gallium(III) nitride, fluorine-manganese pair (F(N)–Mn(Ga)), charge -1, spin 5/2, about C1 symmetry, nucleus: N with 3 Ga at 1.89 to 1.92 Å and 1 Mn at 2.09 Å, 2.09 Å from the atom with the most spin / DD-PBE0 on HSE06 geometries / isotropic ¹⁴N hfcc: 1.97 MHz / nitrogen-14 anisotropic hyperfine parameter (A∥ − a)/2: 0.45 MHz / CQ(¹⁴N): -1.58 MHz / net spin within the atom's Voronoi cell: 0.068 electrons
aluminium nitride, oxygen-silicon pair (O(N)–Si(Al)), charge -1, spin 1/2, about Cs symmetry, nucleus: N with 3 Al at 1.88 to 1.91 Å and 1 Si at 1.96 Å, 1.96 Å from the atom with the most spin, mean of 2 alike / PBEsol on HSE06 geometries / isotropic ¹⁴N hfcc: 33.8 MHz / nitrogen-14 anisotropic hyperfine parameter (A∥ − a)/2: 1.81 MHz / CQ(¹⁴N): 1.02 MHz / net spin within the atom's Voronoi cell: 0.051 electrons
BN (F-43m), vacancy of B next to interstitial H, charge -1, spin 1/2, about Cs symmetry, nucleus: N with 3 B at 1.52 to 1.53 Å, with the most spin / hybrid DFT (HSE06) / isotropic ¹⁴N hfcc: 46.2 MHz / nitrogen-14 anisotropic hyperfine parameter (A∥ − a)/2: 34.5 MHz / CQ(¹⁴N): 2.62 MHz / asymmetry parameter η: 0.05 / net spin within the atom's Voronoi cell: 0.634 electrons / PAW-sphere s spin population of the atom: 0.025 electrons
beta-trisilicon tetranitride, carbon-hafnium pair (C(Si)–Hf(Si)), charge -3, spin 1/2, about C1 symmetry, nucleus: N with 3 Si at 1.69 to 1.81 Å, 2.67 Å from the atom with the most spin / PBEsol on HSE06 geometries / isotropic ¹⁴N hfcc: 13.0 MHz / nitrogen-14 anisotropic hyperfine parameter (A∥ − a)/2: 1.34 MHz / CQ(¹⁴N): -2.03 MHz / net spin within the atom's Voronoi cell: 0.031 electrons